Simulation summary

Zr5TaZn4 [#123], (1 1 0) facet, film thickness 7.1 Å by r2SCAN meta-GGA => E_vac − E_F 4.1 eV
Pt4NiCu4 [#139], (0 0 1) facet, film thickness 7.3 Å by r2SCAN meta-GGA => E_vac − E_F 5.1 eV
IrNi3Se8, neutral Ir-on-Ni antisite (IrNi) in a sheet, supercell of 36 atoms by DFT (PBEsol) => E_vac − E_F 5.2 eV
Y3Rh [#62], (1 0 0) facet, film thickness 7.1 Å by r2SCAN meta-GGA => E_vac − E_F 3.1 eV
V2TiMoO8 [Cmm2], (010) surface, 9.9 Å film by r2SCAN meta-GGA => E_vac − E_F 5.0 eV
BaPtNiAl5 [#44], (0 1 0) facet, film thickness 14.4 Å by HSE06 hybrid DFT => E_vac − E_F 3.4 eV
TiAu2 [#139], (1 0 1) facet, film thickness 15.8 Å by r2SCAN meta-GGA => E_vac − E_F 4.9 eV
HfTe [#129], free-standing 2D crystal, N = 2 layers by r2SCAN+D3(BJ) => E_vac − E_F 3.4 eV
CrCoP [Pnma], (010) surface, 7.0 Å film by DFT (PBEsol) => E_vac − E_F 4.8 eV
ZrNi2Sn [#194], (10-10) facet, film thickness 11.0 Å by HSEsol => E_vac − E_F 3.6 eV
YMn2Ga4 [#139], (1 0 1) facet, film thickness 4.0 Å by r2SCAN meta-GGA => E_vac − E_F 4.6 eV
SiAsS, neutral vacant Si site (VSi) in a sheet, supercell of 36 atoms by DFT (PBEsol) => E_vac − E_F 5.4 eV
VPt4Pd2 [#12], (1 0 0) facet, film thickness 8.6 Å by HSE06 hybrid DFT => E_vac − E_F 4.9 eV
ScTiIrNi [#216], (1 1 0) facet, film thickness 6.6 Å by HSE06 hybrid DFT => E_vac − E_F 4.0 eV
TaPd2 [#71], (0 1 0) facet, film thickness 9.6 Å by HISS => E_vac − E_F 4.4 eV
PbSn4Se5 [#12], (1 0 0) facet, film thickness 18.3 Å by SG4 (remark: doubtful: the cells may differ in a second way, such as a distortion that only some of them made, so their differences needn't come from the stated change) => E_vac − E_F 4.4 eV